## Rh2SrP2 in P3221, trigonal, Ru-for-Rh substitution (site 2 of 2), 1 in every 12 substituted
r²SCAN+rVV10 results
theoretical highest occupied to lowest unoccupied eigenvalue gap: 0.000 eV

## VTa2N3 in P-6m2, hexagonal, neutral vacant vanadium site, 24-atom host supercell, chemical potentials taken from the elemental phases
PET-OMat-S (machine-learned potential) results
defect formation energy: 3.38 eV

## Ag2AlBSe4 in I-4
HSE03 results
theoretical min. direct gap: 2.259 eV

## La2PdZn in P21/m, (010) surface, 9.2 Å film
hybrid DFT (HSE06) results
density of states within about 0.2 eV of the Fermi energy: 0.605 states/eV per atom